Q: What does r²SCAN+rVV10 give for hexagonal Y2Ga2I [No. 194]?
A: The density ρ is 6.06 g/cm3, the energy relative to competing phases is 96 meV/atom, the cohesive energy (E_coh) is 4.19 eV per atom and the total DOS at the Fermi energy is 0.37 per eV per atom.

Q: What does r²SCAN+rVV10 give for tetragonal ZnCN2 (zinc cyanamide) [No. 122]?
A: The density ρ is 3.42 g/cm3, the energy relative to competing phases is -121 meV/atom and the cohesive energy (E_coh) is 4.91 eV per atom.

Q: What does DFT (PBEsol) give for NaHg2 [P6/mmm]?
A: The density ρ is 10.06 g/cm3 and the total DOS at the Fermi energy is 0.32 per eV per atom.
In the lab, it shows a density of 9.96 g/cm³ (modified AlB2 type, X-ray density from lattice parameters).

Q: What does r2SCAN meta-GGA give for tetragonal CrP2 (chromium diphosphide) [No. 140] (NSP calculation)?
A: The density ρ is 5.02 g/cm3, the cohesive energy (E_coh) is 3.52 eV per atom and the total DOS at the Fermi energy is 0.723 per eV per atom.

Q: What does r²SCAN+rVV10 give for Rb4Hf3Se14 [C2/c]?
A: The density ρ is 5.17 g/cm3 and the cohesive energy (E_coh) is 4.07 eV per atom.

Q: What does r²SCAN+rVV10 give for monoclinic RbBr2 [No. 12]?
A: The density ρ is 3.94 g/cm3, the energy relative to competing phases is 39 meV/atom and the cohesive energy (E_coh) is 2.60 eV per atom.

Task: estimate the r2SCAN meta-GGA result for hexagonal ordered CaMg1.5Hg1.5 [No. 193] (NSP calculation).
Answer: density ρ 5.83 g/cm3, cohesive energy (E_coh) 1.62 eV per atom and total DOS at the Fermi energy 0.506 per eV per atom

Task: estimate the r²SCAN+D4 result for anticotunnite lithium sulfide.
Answer: density ρ 1.79 g/cm3 and energy relative to competing phases 58 meV/atom
Experiment gives Li2S (Fm-3m) a density of 1.66 g/cm³ (given as specific gravity).

Task: estimate the r2SCAN meta-GGA result for hexagonal HfTaN2 [No. 194].
Answer: density ρ 14.56 g/cm3, energy relative to competing phases 171 meV/atom, cohesive energy (E_coh) 7.44 eV per atom and total DOS at the Fermi energy 0.45 per eV per atom

Task: estimate the r2SCAN meta-GGA result for tetragonal Mg2Rh5BeB2 [No. 127].
Answer: density ρ 8.23 g/cm3, energy relative to competing phases -47 meV/atom, cohesive energy (E_coh) 5.32 eV per atom and total DOS at the Fermi energy 0.28 per eV per atom

Task: estimate the r2SCAN meta-GGA result for rhombohedral SrSn2As2 [No. 166].
Answer: density ρ 5.62 g/cm3, energy relative to competing phases -20 meV/atom, cohesive energy (E_coh) 3.44 eV per atom and total DOS at the Fermi energy 0.01 per eV per atom

Q: What does r²SCAN+rVV10 give for tetragonal PbCdCl4 [No. 88]?
A: The density ρ is 4.79 g/cm3, the energy relative to competing phases is 35 meV/atom and the cohesive energy (E_coh) is 3.03 eV per atom.

Task: estimate the r2SCAN meta-GGA result for rhombohedral KBe2(BO3)F2 (KBBF) [No. 155].
Answer: density ρ 2.44 g/cm3, energy relative to competing phases -26 meV/atom and cohesive energy (E_coh) 5.81 eV per atom
Experimentally, KBe2(BO3)F2 (R32) has a density of 2.4 g/cm³ (single crystal).

Task: estimate the r2SCAN meta-GGA result for cubic LuIn3 [No. 221].
Answer: density ρ 9.09 g/cm3, energy relative to competing phases -66 meV/atom, cohesive energy (E_coh) 3.30 eV per atom and total DOS at the Fermi energy 0.48 per eV per atom

Task: estimate the r2SCAN meta-GGA result for Li3TlBi2 [P-3m1].
Answer: density ρ 7.86 g/cm3, energy relative to competing phases 71 meV/atom, cohesive energy (E_coh) 2.26 eV per atom and total DOS at the Fermi energy 0.41 per eV per atom

Q: What does r2SCAN meta-GGA give for cubic OsReO6 [No. 225]?
A: The density ρ is 7.51 g/cm3, the energy relative to competing phases is 7 meV/atom, the cohesive energy (E_coh) is 5.51 eV per atom and the total DOS at the Fermi energy is 0.20 per eV per atom.

Q: What does DFT (PBEsol) give for hexagonal NaSnF3 (sodium trifluorostannate) [No. 186]?
A: The density ρ is 3.62 g/cm3.

Task: estimate the r2SCAN meta-GGA result for trigonal RuAs2O6 [No. 162].
Answer: density ρ 6.47 g/cm3, energy relative to competing phases 108 meV/atom and cohesive energy (E_coh) 4.35 eV per atom

Q: What does DFT (PBEsol) give for tetragonal Li2InPb [No. 123]?
A: The density ρ is 6.90 g/cm3 and the total DOS at the Fermi energy is 0.35 per eV per atom.

Q: What does r2SCAN meta-GGA give for trigonal ScHf3B2N3 [No. 156]?
A: The density ρ is 10.82 g/cm3, the energy relative to competing phases is 22 meV/atom, the cohesive energy (E_coh) is 7.24 eV per atom and the total DOS at the Fermi energy is 0.19 per eV per atom.

Task: estimate the r²SCAN+rVV10 result for orthorhombic PbScInS4 [No. 62].
Answer: density ρ 5.41 g/cm3, energy relative to competing phases -3 meV/atom and cohesive energy (E_coh) 4.46 eV per atom

Q: What does r²SCAN+rVV10 give for Pd2HgTe [P-6m2]?
A: The density ρ is 10.99 g/cm3, the energy relative to competing phases is 111 meV/atom, the cohesive energy (E_coh) is 3.25 eV per atom and the total DOS at the Fermi energy is 0.60 per eV per atom.

Task: estimate the r²SCAN+rVV10 result for tetragonal K2SrCl4 [No. 122].
Answer: density ρ 2.73 g/cm3, energy relative to competing phases 10 meV/atom and cohesive energy (E_coh) 3.85 eV per atom

Q: What does r2SCAN meta-GGA give for tetragonal ordered InSe0.5S0.5 [No. 123]?
A: The density ρ is 5.94 g/cm3, the energy relative to competing phases is 161 meV/atom, the cohesive energy (E_coh) is 3.10 eV per atom and the total DOS at the Fermi energy is 0.44 per eV per atom.